Simulation summary

| Formula | Symmetry | Case | Theory | Result |
|---|---|---|---|---|
| ZrTi3Cu4 | P4mm | on the lattice of ZrTi3Au4 | DFT (r2SCAN) | density of states N(E) averaged over approximately EF ± 0.2 eV 0.658 states/eV per atom |
| LaTaNbIr₂ | I-4m2, tetragonal | - | DFT (PBEsol) | density of states N(E) averaged over approximately EF ± 0.2 eV 0.645 states/eV per atom; VRH shear modulus G 55.04 GPa; VRH Young's modulus 148.6 GPa; C11 254.2 GPa; C12 136.3 GPa; C13 125.1 GPa |
| hcp hafnium | P6₃/mmc, hexagonal | +0.5% equibiaxial strain in (10-10) | optB88-vdW | density of states N(E) averaged over approximately EF ± 0.2 eV 0.830 states/eV per atom; average Fermi velocity 3.856 10⁵ m/s; strain energy 0.753 meV atom⁻¹; mean in-plane normal stress in the tension-positive convention 1.113 GPa |
| ZrV₂N | P4/nmm, tetragonal | - | LDA+SOC | density of states N(E) averaged over approximately EF ± 0.2 eV 0.850 states/eV per atom |
| Au3Cd | Pm-3m | - | N12-SX | density of states N(E) averaged over approximately EF ± 0.2 eV 0.256 states/eV per atom |
| TiIr₃ | P6₃/mmc, hexagonal | - | r²SCAN+SOC | density of states N(E) averaged over approximately EF ± 0.2 eV 0.833 states/eV per atom |
| In3O4I | P4/mmm | - | optB88-vdW | density of states N(E) averaged over approximately EF ± 0.2 eV 0.060 states/eV per atom |
| TaMo₅Pt₂ | P-4m2, tetragonal | - | DFT (r2SCAN) | density of states N(E) averaged over approximately EF ± 0.2 eV 1.023 states/eV per atom |
| NbWSSe₃ | P3m1, trigonal | (0001) plane strained biaxially by +1.6%, remaining dimensions unchanged | HSEsol | density of states N(E) averaged over approximately EF ± 0.2 eV 0.414 states/eV per atom |
| Ir₇Sn | Fm-3m, cubic | - | DFT (LDA) | density of states N(E) averaged over approximately EF ± 0.2 eV 0.804 states/eV per atom |
| CoPt₈ | I4/mmm, tetragonal | under 10 GPa | LDA (VWN) | density of states N(E) averaged over approximately EF ± 0.2 eV 1.404 states/eV per atom; spin polarisation in the vicinity of the Fermi level -34.24 %; maximum site-projected spin moment 2.031 μB |
| Cd₃Sb₂ | P-3m1, trigonal | in the In₃Sb₂ lattice | SCAN | density of states N(E) averaged over approximately EF ± 0.2 eV 0.397 states/eV per atom |